Simulation summary

[PBEsol on HSE06 geometries] amorphous Al2O3/amorphous InGaZn4O7 heterostructure, O vacancy with added 2 H (charge +4; 0.1 Å into the amorphous InGaZn4O7 from the interface; nearest its centre are O at 1.6 Å, Zn at 1.8 Å and O at 2.0 Å) in a stack (remark: atoms' shifts narrowly missed their lab check; one small model of the interface; includes a wider rearrangement of the stack; the passivant doesn't stay bonded at the defect): defect-induced initial-state O 1s core-level shift for one atom 5.0 Å from the defect center = 0.65 eV
[transition-state theory on HSE06-D3(BJ)//r2SCAN+rVV10] model SiOCH: methylated a-SiO2, 2.8 Si-CH3 nm⁻², 1.4 OH nm⁻², reaction O-H* + Ru(PhEt)(Et-chd) → O-Ru(PhEt)(Et-chd·H)* (Ru(PhEt)(Et-chd) = (1-ethyl-1,4-cyclohexadiene)(ethylbenzene)ruthenium) at a full inhibitor layer of acetic acid (bound by AcOH + OH* → C2H3O2* + H2O; 0.7 per nm²), 1.45 nm² supercell, gas pressure 10 Pa (remark: not checked against measurements; crowded by its periodic images; one patch of a glass that a learned potential made; the product can fall back, so it assumes a further step that takes 1 s; the slab may have a lower form; with estimated vibrations): log10 of the net turnover frequency in s⁻¹ at 150 °C, neglecting competing reactions = -20.6, log10 of the net turnover frequency in s⁻¹ at 250 °C, neglecting competing reactions = -19.8, log10 of the net turnover frequency in s⁻¹ at 350 °C, neglecting competing reactions = -19.2
[LAK on r2SCAN geometries] hexagonal ZnO (P63mc) in which Sn substitutes for 2.08% of the Zn (dopant concentration 8.8×10²⁰ cm⁻³), periodic charge-neutral doping, pristine r2SCAN lattice constants, SOC not included (remark: not checked against measurements; the conduction band edge is ill-defined): E(lowest split CBM level, doped) − E_CBM(undoped) = -0.357 eV, spectral weight of the lowest level of the split conduction band edge = 82 %, energy shift on doping of the second-lowest component of the split conduction band minimum = 1.096 eV, Bloch spectral weight of the next-to-lowest level of the split CB edge = 17 %
[HSE06 ΔSCF on r2SCAN+rVV10 geometries] fluorinated m-HfO2(-111) at a coverage of 18.3 F atoms nm⁻², surface Hf atom (bonded to 3 O and 5 F, and to N of the adsorbate; 1.6 Å below the adsorbate-free surface's top heavy atom) beside intact adsorbed Hf(NMe2)4, adsorbed at a surface density of 0.76 × 10¹⁴ per cm² (remark: its lab check passed, but had no case like this; the surface is metastable, as it has a lower form; a bond of the surface opens; less sure for a transition metal in a compound): binding energy offset of the hafnium 4f7/2 photoemission peak from the substrate's own peak = 1.39 eV
[rev-vdW-DF2] dissociation of adsorbed CCHCHCCHC into adsorbed CCHCHC and CHC on Si-terminated C49 TiSi2(021) (lattice parameters a < c < b) (remark: this method missed its lab check): activation energy from the adsorbed reactant = 1.13 eV
[DD-r2SCAN] beta-Ga2O3 (C2/m), interstitial N, in its lowest form at each charge (remark: the supercell may bias an open shell's anisotropy; not checked against measurements): slope of the defect formation energy versus biaxial strain in the (001) plane (tensile positive) for charge state 0 = -164 meV/%, ∂E_form/∂ε for [100] uniaxial loading with free lateral relaxation, tensile strain positive, charge 0 = -10 meV/%
[r2SCAN+rVV10] GaF3(01-12) at its sixfold site, reaction Ga(CH3)2* + F* + Al(CH3)3(g) → Ga(CH3)3* + AlF(CH3)2(g) at a top Ga atom (originally bonded to 6 F), 2.01 nm² cell (remark: not checked against measurements; a state may be metastable): energy of reaction for ligand uptake = -0.41 eV
[transition-state theory with Eckart tunneling on PW6B95-D3(BJ)//ωB97X-D3(BJ)] gas-phase addition pathway from WO2Cl2 + N2H4 to WO(NH2NH)(OH)Cl2 (remark: not checked against measurements; may be far slower at low pressure): base-10 logarithm of the limiting high-pressure rate constant k_∞ in cm³ molecule⁻¹ s⁻¹ at 100 °C = -20.0, base-10 logarithm of the limiting high-pressure rate constant k_∞ in cm³ molecule⁻¹ s⁻¹ at 200 °C = -19.1, base-10 logarithm of the limiting high-pressure rate constant k_∞ in cm³ molecule⁻¹ s⁻¹ at 300 °C = -18.4, base-10 logarithm of the limiting high-pressure rate constant k_∞ in cm³ molecule⁻¹ s⁻¹ at 400 °C = -17.8
[ωB97M-V//ωB97X-D3(BJ)] gas-phase dissociative electron attachment e⁻ + MeCHO → HCO⁻ + CH3, parent molecule: acetaldehyde (remark: not checked against measurements): 0 K thermochemical threshold energy = 3.25 eV
[DD-PBE0] an interstitial O2 molecule in amorphous In-Ga-Zn oxide (In:Ga:Zn = 2:1:3), at a site beside a void where it rests at charge 0 as a triplet O2 molecule, with O bonded to Zn at 2.32 Å, and O bonded to Zn at 2.35 Å, Fermi level at the conduction band minimum, against O2 gas (remark: a learned potential made the glass; not checked against measurements, and a related check on crystals missed; without dispersion; one site in one model; includes a lasting rearrangement of the glass): formation energy in charge state 0 = 2.06 eV
[LAK on r2SCAN geometries] R3m-phase InGaZnO4 doped on the Zn site at W/(W + Zn) = 11.1 at.% (1.4×10²¹ W atoms/cm³), Ga and Zn ordered into separate layers, periodic C_1h impurity centers in the neutral charge state, lattice vectors from r2SCAN before doping, SOC off (remark: not checked against measurements): zone-folding-corrected Fermi velocity ratio v_F(doped)/v_F(undoped band) = 1, Fermi-surface spectral weight of the unfolded band = 96 %, site-projected band weight on W (Fermi surface) = 1.7 %, wavefunction weight of the undoped band on the replaced atom at k_F = 1.2 %
[HSE06 on r2SCAN+rVV10 geometries] rock salt-type GaN:Zn,Ta (33.3% Zn, 16.7% Ta, relative to all cations), cell and ions relaxed to zero stress, single Ga24Zn16Ta8N48 SQS cell (remark: this method missed its lab check): computed electronic band gap (counting any defect levels) = 2.4 eV
[ωB97M(2)//PBE0-D3(BJ)] the gas-phase reaction WHCl3 → WCl2 + HCl (remark: not checked against measurements; a ground state's spin is unsure): ΔH_rxn at 298 K = 276.8 kJ mol⁻¹
[r2SCAN+rVV10//rev-vdW-DF2] the reaction RhO(hfac)* → Rh(hfac)* + O* on Rh(111), hfac: hexafluoroacetylacetonate (remark: this method puts whole depositions too far uphill; the slab's lower magnetic state isn't used): energy of reaction with all species adsorbed separately = 0.22 eV
[HSE06 on r2SCAN geometries] non-crystalline Ga-Zn oxide of metal composition Ga:Zn = 5:1, O atom (bonded to 3 Ga; 3.93 Å from the defect) at interstitial H (charge -1; as a hydroxyl; nearest metals Ga at 2.3 Å, Zn at 2.8 Å, Ga at 3.0 Å, Ga at 3.1 Å and Ga at 3.1 Å) (remark: such values missed their lab check; a learned potential made the glass; metals trap two of the electrons, and in HSE06 such forms are almost never as stable as charge +1): ¹⁷O quadrupolar coupling constant C_Q = 5.64 MHz
[scalar-relativistic r2SCAN] an isolated pair of neutral He and Sn atoms, lowest electronic state found, relative to the separate atoms (remark: not checked against measurements): V(r = 1.4 Å) = 4.117 eV, V(r = 1.5 Å) = 2.750 eV, V(r = 1.6 Å) = 1.854 eV, V(r = 1.8 Å) = 0.859 eV, V(r = 2 Å) = 0.402 eV, V(r = 2.2 Å) = 0.186 eV
[HSE06 on r2SCAN geometries] amorphous In-Ga-Zn oxide (In:Ga:Zn = 2:1:1), Ga atom (bonded to 4 O; 3.09 Å from the defect) at an O vacancy (charge +2; the missing O was bonded to 3 In and 1 Zn; nearest metals Zn at 2.1 Å, In at 2.2 Å, In at 2.8 Å, In at 2.9 Å and Ga at 3.1 Å) (remark: such values missed their lab check; a learned potential made the glass; includes a lasting rearrangement of the glass): ⁷¹Ga QCC (C_Q) = 14.5 MHz
[ωB97M-V//ωB97X-D3(BJ)] gas-phase dissociation Co(allyl)(CO)2⁺ → Co(CO)2 + allyl⁺ (remark: not checked against measurements; the double hybrid and the other functionals disagree): dissociation energy at 0 K = 3.82 eV
[B2GP-PLYP-D3(BJ)//ωB97X-D3(BJ)] the gas-phase dissociative electron attachment e⁻ + LaCl3(AsH3) → LaCl2(AsH3)⁻ + Cl (remark: not checked against measurements; a ground state's spin is unsure): 0 K thermochemical threshold energy = 4.51 eV
[DD-PBE0 on HSE06 geometries] cubic GaAs, vacancy on the Ga sublattice, charge 0, spin 3/2, about C3v symmetry, nucleus: As with 3 Ga at 2.46 Å, with the most spin (remark: rough, as it's sensitive to the k-mesh): quadrupole coupling constant e²qQ/h of ⁷⁵As = 98.6 MHz
[rev-vdW-DF2//r2SCAN+rVV10] H adsorbed on clean Ge(100)-p(2×2) with tilted dimers, 12.5 atoms/nm², removal of one surface atom as GeH2(g), surface unit cell of 1.28 nm² (remark: not checked against measurements; a rebuilt layer, which a real surface needn't reach; an upper bound): removal energy of the most easily removed site found, with surface species providing any ligands = 2.05 eV
[B2GP-PLYP-D3(BJ)//ωB97X-D3(BJ)] gas-phase dissociative ionization e⁻ + SeMe(SMe) → SeMe⁺ + SMe + 2 e⁻ (remark: not checked against measurements): 0 K thermochemical threshold energy = 11.15 eV
[LDA] wurtzite Al0.67Sc0.33N with Ga on 16.7% of the cation sites, (0001) film at -3% biaxial strain, one quasi-random Al24Sc16Ga8N48 cell (remark: not checked against measurements): κ_⊥ (static, perpendicular to c, fixed strain) = 9.85, low-frequency dielectric constant for E ∥ c, clamped cell = 11.71
[LAK on r2SCAN geometries] cadmium-doped GaAs (F-43m) with a dopant concentration of 3.4×10²⁰ atoms/cm³ (1.56% of the gallium replaced), periodic charge-neutral doping, pristine r2SCAN lattice constants, SOC not included (remark: the same calculation in HSE06 missed its lab check): rigid-band blue shift of the absorption edge of the undoped host at the same hole density = 0.281 eV, optical hole mass with E_F shifted rigidly in the undoped host bands to give the same hole count = 0.410 mₑ, unscreened plasmon energy of the undoped host at matched hole density in the rigid-band approximation (RBA) = 1.07 eV